r2SCAN+rVV10 predicts that TaAs2S2 (R-3m) has a net magnetic moment μ of 0.0 Bohr magnetons per atom.

r2SCAN gives Re8OsPt (P21/m) an enthalpy of formation of -0.1 eV atom⁻¹.